Crystal & Space group & Case & expt. & Theory & Remark & Ionization energy [eV] \\
\hline
zinc-blende GaAs & F-43m, cubic & (110) face, 16.3 Å film & ionisation energy = 5.4 eV (single crystal, (110) face, cleaved surface, photoelectric yield spectra) & DFT-PBE & - & 4.91 \\
tungsten molybdenum sulfide (WMo$_2$S$_6$) & Cm, monoclinic & atomically thin sheet, 2 layers & - & optB86b-vdW & doubtful & 5.56 \\
CrGaS2Br2 & Pmm2 & sheet, 2 layers & - & DFT-r2SCAN & doubtful & 6.42 \\
InGaS3 & Cc & (010) surface, 6.7 Å film & - & HSE06@PBE & - & 7.13 \\